Within r2SCAN+rVV10, La6ZnSb15 (Imm2) is found to have an electrons per atom (filled shells, La 5d) of 2.1, a band centre from the Fermi level (filled shells, La 5d) of -2.44 eV, an electrons per atom (filled shells, La 4f) of 0.2, a band centre from the Fermi level (filled shells, La 4f) of -1.37 eV, an electrons per atom (filled shells, Zn 3d) of 10 and a band centre from the Fermi level (filled shells, Zn 3d) of -7.63 eV. orthorhombic Gd2InO7Sb (Imma) was studied in r²SCAN, where its electrons per atom (filled shells, O 2p) equals 5.0 and its band centre from the valence band top (filled shells, O 2p) equals -2.44 eV.